{"formula": "Hf2Co3Al", "sg": "P-3m1", "xc": "r2SCAN", "highest magnetic moment on any atom [μB]": 1.11, "saturation magnetisation μ_0M_s [T]": 0.27, "modulus of the electron spin polarization P(EF) [%]": 100, "E(lowest non-FM order) − E(FM) [meV per magnetic atom]": 47}
{"formula": "CrSn₃P₄", "sg": "No. 143", "xc": "r²SCAN+rVV10", "remark": "the magnetic order is undecided", "highest magnetic moment on any atom [μB]": 2.77, "saturation magnetisation μ_0M_s [T]": 0.00, "modulus of the electron spin polarization P(EF) [%]": 0.00, "E(lowest non-FM order) − E(FM) [meV per magnetic atom]": -3}
{"formula": "Sr₃Co₂RuO₉", "sg": "No. 5", "xc": "r²SCAN+U", "remark": "the magnetic order is undecided", "highest magnetic moment on any atom [μB]": 2.81, "saturation magnetisation μ_0M_s [T]": 0.00, "modulus of the electron spin polarization P(EF) [%]": 0.00, "E(lowest non-FM order) − E(FM) [meV per magnetic atom]": -38}
{"formula": "LiVSiO₄", "sg": "No. 63", "xc": "r2SCAN", "highest magnetic moment on any atom [μB]": 1.50, "saturation magnetisation μ_0M_s [T]": 0.00, "E(lowest non-FM order) − E(FM) [meV per magnetic atom]": -56}
{"formula": "MnVSiO₅", "sg": "No. 9", "xc": "HSE06", "highest magnetic moment on any atom [μB]": 4.14, "saturation magnetisation μ_0M_s [T]": 0.00, "E(lowest non-FM order) − E(FM) [meV per magnetic atom]": -45}
{"formula": "Ta₇MnC₈", "sg": "No. 225", "xc": "r2SCAN", "highest magnetic moment on any atom [μB]": 3.42, "saturation magnetisation μ_0M_s [T]": 0.00, "modulus of the electron spin polarization P(EF) [%]": 0.00, "E(lowest non-FM order) − E(FM) [meV per magnetic atom]": -94}
{"formula": "Ca3Co2O5", "sg": "P-3m1", "xc": "r²SCAN+U", "highest magnetic moment on any atom [μB]": 2.63, "saturation magnetisation μ_0M_s [T]": 0.00, "E(lowest non-FM order) − E(FM) [meV per magnetic atom]": -49.1}
{"formula": "Ge₂V₃S₆", "sg": "No. 148", "xc": "r2SCAN", "highest magnetic moment on any atom [μB]": 2.29, "saturation magnetisation μ_0M_s [T]": 0.00, "E(lowest non-FM order) − E(FM) [meV per magnetic atom]": -153}